Computed values

## Ta₄GeB [P4/mcc]
r2SCAN results
modulus of rigidity (G): 148 GPa
Young's modulus of elasticity: 365 GPa

## MgGa2GeN4 [I-42m]
LDA results
shallow-donor binding energy in the hydrogenic effective-mass approximation: 35.3 meV
donor Bohr radius: 21.4 Å
static relative permittivity εr screening a point charge: 9.5

## lanthanum zirconium nitride (La₄ZrN₄) [R3̄m]
r2SCAN results
magnetic moment per atom: 0.00 μB per atom

## half-Heusler TiPtGe
r2SCAN results
modulus of rigidity (G): 67 GPa
Young's modulus of elasticity: 178 GPa

## SiAs₄Se₈ [F4̄3m], (210) slab
r²SCAN+rVV10 results
remark: perhaps lowered by a distortion
surface energy γ: 0.29 J/m2

## Ti4AlBi2 [I4/mcm]
PBEsol results
density ρ: 7.76 g/cm3
energy relative to competing phases: 27 meV per atom
D(EF): 1.42 per eV per atom

## niobium sulfide (Nb₂S) [P4/nmm]
r²SCAN+rVV10 results
formation enthalpy: -0.79 eV/atom

## lead silicide (PbSi₇) [P4̄3m]
r2SCAN results
density ρ: 3.79 g/cm3
energy relative to competing phases: 170 meV per atom
atomisation energy per atom: 4.27 eV/atom
D(EF): 0.02 per eV per atom

## Mg₂SnGeN₄ [Pmn2₁]
derived from a search for surface states (r²SCAN) results
bulk bandgap retention at the surface with a semilocal functional: 92 %

## BaLa2O4 [Pnma]
r2SCAN results
formation enthalpy: -3.43 eV/atom

## Zr2Rh [I4/mcm]
r2SCAN results
K0: 121 GPa

## Sr₈Cu₈BrF₃₁ [Cm]
r²SCANh results
calculated SOC-corrected band gap: 3.22 eV
density ρ: 4.52 g/cm3
energy relative to competing phases: 25 meV per atom